DFT results

CsCrTe2O6 (space group P63mc) by PBE+U => magnetic moment per atom 0.30 μ_B/atom
BaMnO3 (space group P63mc), spins alternating (0001) planes by DFT-PBE => magnetic moment per atom 0.00 μ_B/atom
Sr3ZrTiRuO9 (space group P3m1), -1.6% uniaxial strain along [0001] by DFT-HSE06 => magnetic moment per atom 0.13 μ_B/atom
alpha-CoSO4, spins alternating (001) planes by DFT-r2SCAN => magnetic moment per atom 0.00 μ_B/atom
CoNiO3 (space group R-3), -3% biaxial strain in the (0001) plane by DFT (LDA) => magnetic moment per atom 0.20 μ_B/atom
CoCu2 (space group I4/mmm) by DFT-r2SCAN => magnetic moment per atom 0.57 μ_B/atom
Mn2PI (space group Cm) by DFT-r2SCAN => magnetic moment per atom 0.00 μ_B/atom
CuFe2Co2Ni7 (space group P-4m2) by DFT-PBEsol => magnetic moment per atom 1.03 μ_B/atom